r²SCAN run on amorphous InGaZnO4 of low density (5.24 g/cm³), Zn atom (bonded to 4 O; 3.34 Å from the defect) at an O vacancy holding one H (charge +1; as H on metal; the missing O was bonded to 2 Ga and 1 Zn; nearest metals Ga at 1.7 Å, Zn at 1.8 Å, Ga at 2.8 Å, Zn at 3.4 Å and Ga at 3.7 Å) (remark: not checked against measurements; a learned potential made the glass; the structure isn't a minimum in HSE06; includes a lasting rearrangement of the glass; without the cell's charged background, about 0.2 eV higher per unit of positive charge; with the core hole its sign may differ) finished: initial-state Zn 1s core-level shift (CLS) from the mean Zn binding energy in the defect-free film = -0.11 eV, initial-state contribution to the Zn 1s binding energy shift, referenced to the same atom with no defect present = -0.15 eV
r²SCAN run on a-In–Ga–Zn–O with cation ratio In:Ga:Zn = 1:1:2, Zn atom (bonded to 4 O; 3.79 Å from the defect) at an O vacancy (charge +2; the missing O was bonded to 1 In and 2 Ga; nearest metals In at 2.2 Å, Ga at 3.0 Å, Ga at 3.0 Å, Zn at 3.1 Å and Ga at 3.4 Å) (remark: not checked against measurements; a learned potential made the glass; without the cell's charged background, about 0.2 eV higher per unit of positive charge; with the core hole its sign may differ) finished: initial-state Zn 1s core-level shift (CLS) from the mean Zn binding energy in the defect-free film = 0.20 eV, initial-state contribution to the Zn 1s binding energy shift, referenced to the same atom with no defect present = 0.18 eV
r²SCAN run on a-In–Ga–Zn–O with cation ratio In:Ga:Zn = 3:1:1, Zn atom (bonded to 4 O; 3.78 Å from the defect) at an O vacancy holding two H (charge +2; as one H on metal and a hydroxyl; the missing O was bonded to 3 In and 1 Ga; nearest metals Ga at 1.7 Å, In at 2.3 Å, In at 2.6 Å, In at 2.9 Å and In at 3.3 Å) (remark: not checked against measurements; a learned potential made the glass; without the cell's charged background, about 0.2 eV higher per unit of positive charge; with the core hole its sign may differ) finished: initial-state Zn 1s core-level shift (CLS) from the mean Zn binding energy in the defect-free film = 0.10 eV, initial-state contribution to the Zn 1s binding energy shift, referenced to the same atom with no defect present = -0.02 eV
r²SCAN run on a-In–Ga–Zn–O with cation ratio In:Ga:Zn = 1:3:2, Zn atom (bonded to 5 O; 3.70 Å from the defect) at an O vacancy holding one H (charge +1; as H on metal; the missing O was bonded to 1 In and 2 Ga; nearest metals Ga at 1.9 Å, Ga at 1.9 Å, In at 2.7 Å, Zn at 3.4 Å and In at 3.5 Å) (remark: not checked against measurements; a learned potential made the glass; without the cell's charged background, about 0.2 eV higher per unit of positive charge; with the core hole its sign may differ) finished: initial-state Zn 1s core-level shift (CLS) from the mean Zn binding energy in the defect-free film = 0.24 eV, initial-state contribution to the Zn 1s binding energy shift, referenced to the same atom with no defect present = 0.10 eV
r²SCAN run on amorphous In-Ga-Zn oxide (In:Ga:Zn = 1:1:4), Zn atom (bonded to 4 O; 2.42 Å from the defect) at interstitial H (charge -1; as a hydroxyl; nearest metals Zn at 2.2 Å, Zn at 2.4 Å, Zn at 2.4 Å, Ga at 2.6 Å and In at 2.9 Å) (remark: not checked against measurements; a learned potential made the glass; it may ionize in a larger cell; metals trap two of the electrons, and in HSE06 such forms are almost never as stable as charge +1; without the cell's charged background, about 0.2 eV higher per unit of positive charge; with the core hole its sign may differ) finished: initial-state Zn 1s core-level shift (CLS) from the mean Zn binding energy in the defect-free film = 0.18 eV, initial-state contribution to the Zn 1s binding energy shift, referenced to the same atom with no defect present = -0.26 eV
r²SCAN run on amorphous oxide of Ga and Zn in the atomic ratio 1:1, Zn atom (bonded to 4 O; 3.97 Å from the defect) at an O vacancy (charge 0; the missing O was bonded to 1 Ga and 2 Zn; nearest metals Ga at 1.4 Å, Zn at 1.6 Å, Zn at 2.2 Å, Ga at 3.1 Å and Ga at 3.5 Å) (remark: not checked against measurements; a learned potential made the glass; with the core hole its sign may differ) finished: initial-state Zn 1s core-level shift (CLS) from the mean Zn binding energy in the defect-free film = -0.08 eV, initial-state contribution to the Zn 1s binding energy shift, referenced to the same atom with no defect present = 0.26 eV
r²SCAN run on a-In–Ga–Zn–O with cation ratio In:Ga:Zn = 2:1:3, Zn atom (bonded to 4 O; 3.49 Å from the defect) at interstitial H (charge +1; as a hydroxyl; nearest metals Zn at 2.5 Å, Zn at 2.5 Å, In at 2.7 Å, Zn at 2.7 Å and In at 3.0 Å) (remark: not checked against measurements; a learned potential made the glass; without the cell's charged background, about 0.2 eV higher per unit of positive charge; with the core hole its sign may differ) finished: initial-state Zn 1s core-level shift (CLS) from the mean Zn binding energy in the defect-free film = -0.28 eV, initial-state contribution to the Zn 1s binding energy shift, referenced to the same atom with no defect present = -0.10 eV
r²SCAN run on a-In–Ga–Zn–O with cation ratio In:Ga:Zn = 3:1:2, Zn atom (bonded to 4 O; 3.63 Å from the defect) at an O vacancy holding two H (charge +2; as one H on metal and a hydroxyl; the missing O was bonded to 2 In and 1 Ga; nearest metals In at 2.1 Å, In at 2.4 Å, Ga at 2.4 Å, Ga at 3.2 Å and Zn at 3.5 Å) (remark: not checked against measurements; a learned potential made the glass; without the cell's charged background, about 0.2 eV higher per unit of positive charge; with the core hole its sign may differ) finished: initial-state Zn 1s core-level shift (CLS) from the mean Zn binding energy in the defect-free film = 0.06 eV, initial-state contribution to the Zn 1s binding energy shift, referenced to the same atom with no defect present = -0.05 eV